{"compound": "AgInGeSe4", "space_group": "I-4", "method": "DFT-PBEsol", "remark": "doubtful", "mean high-frequency relative permittivity": 10.15, "average κ_L at 300 K [W/m-K]": 2.346, "300 K lattice thermal conductivity (LTC) transverse to the c axis [W/m-K]": 2.388, "phonon thermal conductivity along the c-axis at 300 K [W/m-K]": 2.263, "mean κ_lat of the monoisotopic crystal at T = 300 K [W/m-K]": 2.364, "direction-averaged n(0)": 3.186}
{"compound": "Sr2Ca4TeSe2S3", "space_group": "C2", "method": "r2SCAN+D3(BJ)", "mean high-frequency relative permittivity": 4.878, "direction-averaged n(0)": 2.209}
{"compound": "potassium bismuth selenide KBiSe2", "space_group": "R3m", "system": "4.5 GPa", "method": "r2SCAN+D3(BJ)-ATM", "mean high-frequency relative permittivity": 8.262, "direction-averaged n(0)": 2.874}
{"compound": "YScInGaN4", "space_group": "Pm", "method": "DFT-r2SCAN", "mean high-frequency relative permittivity": 6.427, "direction-averaged n(0)": 2.535}
{"compound": "CsKCd2Cl4Br2", "space_group": "I4/mmm", "method": "AM05", "remark": "doubtful", "mean high-frequency relative permittivity": 3.612, "direction-averaged n(0)": 1.901, "linear birefringence (e-ray index minus o-ray index)": 0.067}
{"compound": "K2Zn2STe2", "space_group": "C2/m", "method": "r2SCAN+D4", "mean high-frequency relative permittivity": 5.247, "direction-averaged n(0)": 2.291}
{"compound": "ZnInGaSe2STe", "space_group": "P1", "method": "DFT-r2SCAN", "mean high-frequency relative permittivity": 6.856, "direction-averaged n(0)": 2.619}
{"compound": "silver scandium indium telluride Ag3ScIn2Te6", "space_group": "C2", "method": "r2SCAN+D3(BJ)", "remark": "doubtful", "mean high-frequency relative permittivity": 8.565, "direction-averaged n(0)": 2.927}
{"compound": "rubidium palladium selenide Rb2Pd3Se4", "space_group": "Fmmm", "method": "DFT-PBEsol", "remark": "doubtful", "mean high-frequency relative permittivity": 7.825, "direction-averaged n(0)": 2.797}
{"compound": "MgGaInSe2Te2", "space_group": "C2", "method": "DFT-PBEsol", "remark": "doubtful", "mean high-frequency relative permittivity": 8.480, "direction-averaged n(0)": 2.912}
{"compound": "MgGeF6", "space_group": "Fm-3m", "method": "DFT (LDA)", "mean high-frequency relative permittivity": 1.930, "direction-averaged n(0)": 1.389, "linear birefringence (e-ray index minus o-ray index)": 0.000}
{"compound": "K2CdBr2Cl2", "space_group": "C2/m", "method": "DFT-PBEsol", "mean high-frequency relative permittivity": 3.113, "direction-averaged n(0)": 1.764}